Calculated properties

formula & symmetry & method & remark & heat of formation [eV/atom] \\
\hline
rhombohedral ordered In$_{0.5}$Ga$_{1.5}$O$_{3}$ & R-3 & PBE & - & -1.70 \\
cubic perovskite CaVO$_{3}$ & - & PBEsol & - & -2.82 \\
tetragonal Se4 Sn1 Zr1 & I-4 & r²SCAN & - & -0.78 \\
GeC & P63/mmc & MACE-MPA-0 (machine-learned potential) & - & 1.41 \\
orthorhombic K1 La1 O6 Zr2 & Amm2 & r²SCAN & - & -3.54 \\
hexagonal Ca1 Ga1 Li1 & P-6m2 & PET-OMat-S (machine-learned potential) & - & -0.27 \\
trigonal Mn2 Pb2 Te5 & P-3m1 & rVV10 & - & -0.16 \\
orthorhombic Hf2 O8 Ta1 V1 & Cmm2 & LAK & doubtful: it includes the strain energy of another functional's geometry & -3.49 \\